Computed values

| Formula | Symmetry | Case | Functional | Remark | Result |
|---|---|---|---|---|---|
| WO3 | Pm-3m | +0.5% biaxial strain in the (001) plane | GGA-PBE | without LO-TO splitting | top zone-centre optical mode 559 cm⁻¹ |
| Se1 Te1 Ti1 | - | atomically thin sheet, fixed HfSeTe cell | GGA-PBEsol | - | D(E) averaged from about 0.2 eV below to about 0.2 eV above EF 0.257 states/eV per atom |